Computed values

* Mg-doped (11-21)[1-100] symmetric tilt GB in hcp Ru, one solute atom per 0.84 nm²: RPBE (remark: the same calculation in r2SCAN missed its lab check) segregation energy at the preferred site with respect to the substitutional position in bulk Ru (negative = exothermic) -0.56 eV